First-principles data

Crystal & Space group & Case & Method & Remark & e²Qq/h (¹⁴N) [MHz] & ∫(ρ↑ − ρ↓) dV over the atom's Voronoi cell [electrons] \\
\hline
aluminum nitride (AlN) & - & complex of Al-site Ge and Al-site Ca (GeAl–CaAl), charge -1, spin 1/2, about C1 symmetry, nucleus: N with 3 Al at 1.86 to 1.87 Å and 1 Ge at 1.97 Å, 1.97 Å from the atom with the most spin & r²SCAN on HSE06 geometries & this charge is never the stable one & 1.27 & 0.157 \\
BN & F-43m & Mn on B's site, charge -1, spin 5/2, about Td symmetry, nucleus: N with 4 B at 1.56 to 1.59 Å, 3.0 Å from the atom with the most spin, mean of 12 alike & r²SCAN on HSE06 geometries & - & -0.20 & 0.008 \\